When Ba2CuAuO4 (space group P4/mmm) (-3% biaxial strain in the (100) plane, other dimensions held) is calculated with PBEsol+D3(BJ), the magnetization M is 0.0 Bohr magnetons per atom.
We ran PBEsol+U on Rb2CrF5 (space group P4/mmm) (+4.5% biaxial strain in the (001) plane, other dimensions held) and found that its magnetization M is 0.0 Bohr magnetons per atom.
When Cr6MnCoSn4 (space group I4mm) is calculated with r²SCAN (remark: doubtful), the magnetization M is 0.7 Bohr magnetons per atom.
When TiIrCoAl (space group F-43m) is calculated with TPSS, the magnetization M is 0.3 Bohr magnetons per atom.